First-principles data

Task: estimate the the mean of r²SCAN and BEEF-vdW result for oxygen on a monolayer of V on Mo(110).
Answer: oxygen adsorption energy (θ = 1/4 ML) -5.34 eV, work function at 1/4 ML relative to the clean surface -0.01 eV and ΔE for exchanging the top two layers in the presence of oxygen 0.39 eV atom⁻¹